At the r2SCAN+rVV10 level, HfCl4 adsorbed on amorphous SiO2 with 4.1 Si-CH3 per nm² (coverage 0.69 per nm², intact) (remark: one small patch, and a learned potential made the glass; at best metastable, as a reacted form is lower in r2SCAN+rVV10) shows a shortest bond from adsorbate Hf to surface O of 2.35 Å and a largest change in d(Hf–Cl) from the free to the adsorbed molecule of 0.096 Å. At the r2SCAN+rVV10 level, Hf(OMe)4 adsorbed on bare Cu2O(111) (intact molecule, surface coverage 0.81 nm^-2) shows a shortest bond from adsorbate Hf to surface O of 2.10 Å, a shortest bond from adsorbate O to surface Cu of 1.87 Å, a largest change in d(Hf–O) from the free to the adsorbed molecule of 0.211 Å and a largest change in d(C–O) from the free to the adsorbed molecule of 0.043 Å. According to r2SCAN+rVV10, HfCp(NMe2)3 adsorbed on Ir(111), with a quarter layer of O in fcc hollows (2×2) (intact molecule, surface coverage 0.98 nm^-2) has a shortest bond from adsorbate Hf to surface O of 2.25 Å, a shortest bond from adsorbate H to surface Ir of 1.73 Å, a largest change in d(C–H) from the free to the adsorbed molecule of 0.178 Å, a largest change in d(Hf–N) from the free to the adsorbed molecule of 0.145 Å and a largest change in d(C–N) from the free to the adsorbed molecule of -0.098 Å. According to r2SCAN+rVV10, HfBr4 on Si(100)-(2×1) bearing an OH–H pair on every dimer in the same-side (non-alternating) arrangement along the row (intact molecule, surface coverage 0.85 nm^-2) has a shortest bond from adsorbate Hf to surface O of 2.24 Å, a smallest H-acceptor separation among surface-donated O-H···Br hydrogen bonds of 2.63 Å and a largest change in d(Br–Hf) from the free to the adsorbed molecule of 0.065 Å. According to r2SCAN+rVV10, HfI4 adsorbed on 4H-SiC(0001), with one OH on each top Si atom (coverage 1.02 per nm², intact) (remark: an idealized termination) has a shortest bond from adsorbate Hf to surface O of 2.29 Å, a smallest H-acceptor separation among surface-donated O-H···I hydrogen bonds of 2.34 Å and a largest change in d(Hf–I) from the free to the adsorbed molecule of 0.276 Å. At the rev-vdW-DF2 level, Hf(OtBu)4 adsorbed on W(110), with half a layer of O in threefold hollows (2×1) (intact molecule, surface coverage 0.59 nm^-2) (remark: at best metastable, as a reacted form is lower in r2SCAN+rVV10) shows a shortest bond from adsorbate Hf to surface O of 2.14 Å. According to r2SCAN+rVV10, Hf(OiPr)4 adsorbed on amorphous Al2O3 with 7.2 OH per nm² (intact molecule, surface coverage 0.45 nm^-2) (remark: one small patch, and a learned potential made the glass; the surface is metastable, as it has a lower form) has a shortest bond from adsorbate Hf to surface O of 2.39 Å, a shortest bond from adsorbate O to surface Al of 1.84 Å, a largest change in d(Hf–O) from the free to the adsorbed molecule of 0.333 Å and a largest change in d(C–O) from the free to the adsorbed molecule of 0.029 Å. At the rev-vdW-DF2 level, HfCl4 adsorbed on TiN(111), with a full layer of O in the places of the next N, and H on one O in three (coverage 1.08 per nm², intact) (remark: an idealized termination) shows a shortest bond from adsorbate Hf to surface O of 2.03 Å. At the rev-vdW-DF2 level, Hf(NMe2)4 adsorbed on Ru(0001), with a quarter layer of O in hcp hollows (2×2) (intact molecule, surface coverage 0.99 nm^-2) shows a shortest bond from adsorbate Hf to surface O of 2.20 Å. At the r2SCAN+rVV10 level, Hf(NMe2)4 adsorbed on hydroxylated rutile SnO2(110), with 4.7 terminal OH and 4.7 bridging OH per nm² (intact molecule, surface coverage 0.78 nm^-2) (remark: the gap nearly closes, so it's sensitive to the cell and method; at best metastable, as a reacted form is lower in r2SCAN+rVV10) shows a shortest bond from adsorbate Hf to surface O of 2.24 Å, a smallest H-acceptor separation among surface-donated O-H···N hydrogen bonds of 1.99 Å, a largest change in d(Hf–N) from the free to the adsorbed molecule of 0.131 Å and a largest change in d(C–N) from the free to the adsorbed molecule of -0.011 Å. According to rev-vdW-DF2, Hf(OiPr)4 adsorbed on Mo(110), with half a layer of O in threefold hollows (2×1) (coverage 0.55 per nm², intact) has a shortest bond from adsorbate Hf to surface O of 2.19 Å. According to r2SCAN+rVV10, Hf(NEtMe)4 adsorbed on hydroxylated hexagonal La2O3(0001), with 10.0 OH per nm² (intact molecule, surface coverage 0.83 nm^-2) (remark: one of several forms of this termination; the surface is metastable, as it has a lower form; a bond of the surface opens) has a shortest bond from adsorbate Hf to surface O of 2.20 Å, a smallest H-acceptor separation among surface-donated O-H···N hydrogen bonds of 1.87 Å, a largest change in d(Hf–N) from the free to the adsorbed molecule of 0.121 Å and a largest change in d(C–N) from the free to the adsorbed molecule of 0.010 Å. At the r2SCAN+rVV10 level, Hf(NMe2)4 adsorbed on bare monoclinic HfO2(-111) (coverage 0.76 per nm², intact) shows a shortest bond from adsorbate Hf to surface O of 2.17 Å, a shortest bond from adsorbate N to surface Hf of 2.28 Å, a largest change in d(Hf–N) from the free to the adsorbed molecule of 0.244 Å, a largest change in d(C–N) from the free to the adsorbed molecule of 0.031 Å and a largest change in d(C–H) from the free to the adsorbed molecule of -0.016 Å. According to r2SCAN+rVV10, HfCl4 adsorbed on a β-Si3N4(0001) surface terminated with 6.0 OH nm⁻² and 6.0 NH nm⁻² (intact molecule, surface coverage 0.67 nm^-2) (remark: the surface is metastable, as it has a lower form; a bond of the surface opens) has a shortest bond from adsorbate Hf to surface O of 1.96 Å, a smallest H-acceptor separation among surface-donated O-H···Cl hydrogen bonds of 2.13 Å and a largest change in d(Hf–Cl) from the free to the adsorbed molecule of 0.202 Å. At the r2SCAN+rVV10 level, HfCl4 on clean anatase TiO2(101) (intact molecule, surface coverage 0.86 nm^-2) shows a shortest bond from adsorbate Hf to surface O of 2.07 Å, a shortest bond from adsorbate Cl to surface Ti of 2.48 Å and a largest change in d(Hf–Cl) from the free to the adsorbed molecule of 0.265 Å.